formula, symmetry, theory, result, experiment
YCsTe2, "P3m1, trigonal", "r2SCAN+rVV10, averaged at 300 K", mean hole effective mass mh* 0.66 m_e, -
potassium trisulfide, "Cmc21, orthorhombic", r2SCAN, density ρ 2.13 g/cm3; decomposition energy ΔEd (compound minus competing phases) -23 meV per atom; cohesive energy per atom 3.06 eV per atom, density 2.1 g/cm³
La2PI2, "P-3m1, trigonal", r2SCAN+rVV10, density ρ 5.29 g/cm3; decomposition energy ΔEd (compound minus competing phases) -53 meV per atom; cohesive energy per atom 4.81 eV per atom; total DOS at the Fermi energy 0.35 per eV per atom, -
Tl2SnO2, R-3m, r2SCAN with spin-orbit coupling, "E_inv (r2SCAN, negative for inverted bands) -0.09 eV", -